Computed values

1. Ti2Nb2MoNi (P4mm), +1.5% biaxial strain in the (110) plane: r2SCAN density of states within about 0.2 eV of the Fermi energy 0.985 states/eV per atom, E_strain 2.826 meV/atom, half-trace of the in-plane stress tensor (compression negative) 2.001 GPa